Calculated properties

Within PET-OMat-S (machine-learned potential), orthorhombic AlCo$_2$Cu$_2$Ta in Imm2 is found to have a frequency of the highest optical mode at Γ in the computed cell of 407.9 cm^-1.
An As-for-Si substitution (AsSi) in tetragonal Fe$_2$GaSi in P4/mmm (sublattice concentration 1/8) was studied in GGA-PBEsol (remark: doubtful), where its electronic density of states near the Fermi level (within about 0.4 eV) equals 0.799 states/eV per atom, its total magnetization of the cell equals 0.000 μ_B and its largest atomic spin magnetic moment equals 0.000 μ_B.
Within r2SCAN+SOC, monoclinic GaMg$_5$Pt$_4$ in C2/m is found to have an electronic density of states near the Fermi level (within about 0.4 eV) of 0.396 states/eV per atom.
Within GGA-PBEsol, monoclinic BiIn$_3$Te in P2$_1$/m (remark: without LO-TO splitting) is found to have a highest optical phonon frequency at Γ of 128 cm^-1.